First-principles data

## reaction SiH3N(CH3)2* → N(CH3)2* + SiH3* on Si-terminated tetragonal MoSi2(112) precovered with 3.6 (Cp) per nm², A = 1.65 nm²
optB88-vdW//rev-vdW-DF2 results
remark: the same calculation in rev-vdW-DF2 missed its lab check on clean surfaces' barriers; the layer rearranges into a higher form than its reference, and a lower one may exist; the search may have missed a lower arrangement of the layer
forward activation barrier from the adsorbed reactant: 1.54 eV
transition-state energy relative to the gas-phase reactant: 1.00 eV